gaseous Ta(OMe)2 (name: dimethoxotantalum) was studied in binary-encounter-Bethe (BEB) theory on G0W0 levels//ωB97X-D3(BJ) (remark: not checked against measurements; a ground state's spin is unsure), where its electron-impact total ionization cross section (TICS) at 8 eV equals 0.639 Å², its electron-impact total ionization cross section (TICS) at 10 eV equals 1.76 Å², its electron-impact total ionization cross section (TICS) at 12 eV equals 2.87 Å², its electron-impact total ionization cross section (TICS) at 15 eV equals 4.77 Å², its electron-impact total ionization cross section (TICS) at 20 eV equals 8.01 Å² and its electron-impact total ionization cross section (TICS) at 30 eV equals 12.3 Å².
Within r2SCAN with half a core hole, an O atom (neighbours Ga at 1.93 Å (which has 4 O), In at 2.11 Å (5 O), In at 2.20 Å (5 O)) in InGaZnO4 (amorphous, quench rate = 3 K/ps) (defect-free, quenched sample 6, 1 eV broadening, energy scale calibrated to ZnO's measured peak) (remark: such values missed their lab check; a learned potential made the glass) is found to have an E_peak (O K-edge XAS, peak 5 of 5) of 546.1 eV.
Al-doped layered hexagonal ZnO with charge-compensating cation vacancies (Al on 8.33%, vacancies on 4.17% of cation sites), layers held flat (stress-free, one quasi-random Zn42Al4O48 cell) was studied in r²SCAN, where its a lattice parameter equals 3.405 Å and its cell length c equals 4.420 Å.
An ordered monolayer of the sulfonic acid C8H18O3S (R-SO3H → RSO3* + H*, R = octyl, H* on a surface anion) on pristine RuO2(110) (5.1 molecules per nm², 2 per cell) was studied in BEEF-vdW on rev-vdW-DF2 geometries (remark: not checked against measurements; r2SCAN+rVV10's magnetism here may be an artefact), where its work function Φ of the uncoated substrate equals 5.78 eV.
Within PBEsol ΔSCF on r2SCAN+rVV10 geometries, an F atom (bonded to B) of intact adsorbed BF3 on surface-fluorinated monoclinic HfO2(001) bearing 7.6 bridging fluorine atoms per square nanometer (coverage 0.95 per nm²) (remark: its lab check passed, but had no case like this; one of several forms of this termination; the surface is metastable, as it has a lower form) is found to have a F 1s binding energy (referenced to the vacuum level of the adsorbate-free surface, calibrated to one measured line) of 691.96 eV.
Be on Ti's site in rock-salt TiN [Fm-3m] was studied in r²SCAN (remark: not checked against measurements), where its Ω_rel equals -2.7 Å3, its slope of the defect formation energy versus biaxial strain in the (001) plane (tensile positive) equals 77 meV/% and its ∂E_form/∂ε for [100] uniaxial loading with free lateral relaxation, tensile strain positive equals 32 meV/%.
Within PBE0-D3(BJ) on r2SCAN+rVV10 geometries, the reaction Mg-O + NH3 → Mg-NH2 + H-O of one molecule with one Mg-O bond in CaMgSi2O6 glass (at one 2.1 Å bond picked for a low transition state, with the attacked Mg bonded to 5 O, and the leaving O to 1 Si, 2 Mg and 1 Ca at angles of 94°, 96° and 163° to the bond) (remark: a learned potential made the glass) is found to have a computed E_g (Γ point, unreacted cell without the molecule) of 6.39 eV, a computed HOMO–LUMO gap of the reactant-complex cell at Γ of 6.31 eV, a computed E_LUMO − E_HOMO at Γ for the TS cell of 5.49 eV and a computed Γ-point electronic gap of the cell in the reaction's final state of 5.63 eV.
the insertion CuI(g) + SiF2(g) → Cu(SiF2I)(g) was studied in r2SCAN-D4//ωB97X-D3(BJ) (remark: the same calculation in ωB97M-V missed its lab check on activation energies; part of the path wasn't followed, so the barrier may be higher), where its enthalpy barrier at 298 K for the singlet channel relative to the free reactants equals -120.1 kJ/mol.
the gas-phase reaction CH2CCHCHCHCCH → CHCCHCHCHCCH + H was studied in r2SCAN-D4//PBE0-D3(BJ), where its ΔH_rxn at 298 K equals 324.4 kJ/mol.
Within r2SCAN+rVV10, a shorted FeCAP made of (001)-oriented Pca21 HfO2 and Ag(111) electrodes (8 cation planes thick, fcc Ag strained to fit the film, abrupt single-domain model, polarization counted from cubic fluorite) (remark: this method missed its lab check; includes any change in the interface's bonding) is found to have an n-type Schottky barrier for P away from the electrode relative to P toward it of 0.03 eV and an effective interfacial screening length of 0.002 Å.
Y on Al's site in TiAl3 [I4/mmm] (the lowest of the inequivalent sites, rich limits set by the pure elements or spontaneous vacancies, ignoring other compounds) was studied in PBEsol on r2SCAN geometries (remark: not checked against measurements), where its Y impurity formation energy in the Ti-rich limit, referenced to bulk Y equals 0.75 eV and its Y impurity formation energy in the Al-rich limit, referenced to bulk Y equals 1.29 eV.
Within RPBE ΔSCF on r2SCAN+rVV10 geometries, a C atom (bonded to 3 F and C) of intact adsorbed CF3COOH on bare W(110) (coverage 0.88 per nm²) (remark: its lab check passed, but had no case like this) is found to have a C 1s core-level binding energy (CLBE, Fermi-level reference, aligned to one measured peak) of 291.48 eV.
An O atom (neighbours Ga at 1.82 Å (which has 4 O), Zn at 1.91 Å (4 O), Ga at 1.92 Å (5 O)) in Ga-Zn-O in the amorphous phase (Ga:Zn at. ratio 5:1) (defect-free, quenched sample 4) was studied in LAK ΔSCF on r2SCAN geometries (remark: not checked against measurements; a learned potential made the glass), where its E_B(O 1s) − ⟨E_B(O 1s, defect-free film)⟩ equals -0.46 eV.
Within HSE06, the N_B-Mg_B complex in h-BN (at the measured lattice, charge 0, spin 1/2, about C1 symmetry, nucleus: B with 3 N at 1.43 to 1.47 Å, 2.45 Å from the atom with the most spin) (remark: in a test radical the isotropic part was over 25% off the all-electron value) is found to have a smallest-magnitude principal value of the ¹¹B hyperfine tensor of -1.60 MHz, an intermediate-magnitude principal value of the ¹¹B hyperfine tensor of -3.74 MHz, a boron-11 HFC principal value (largest in magnitude) of -3.97 MHz and a core spin-polarisation contribution to the ¹¹B Fermi contact term of 0.05 MHz.
Within PBEsol on r2SCAN geometries, an Ir_Al center in Al [#225] (remark: not checked against measurements) is found to have an Ir defect formation energy (reference: elemental bulk Ir) of -1.79 eV.
Within HSE06 on r2SCAN+rVV10 geometries, layered hexagonal AlN alloyed with Sr and Ge (4.17% and 4.17% of the cation sublattice, respectively), flat layers imposed (stress-free, one quasi-random Al44Sr2Ge2N48 cell) (remark: not checked against measurements) is found to have a valence band edge relative to the wurtzite VBM, with levels aligned at the anions of 0.60 eV and a conduction band edge position relative to the wurtzite conduction band edge, aligned at the anions of -0.18 eV.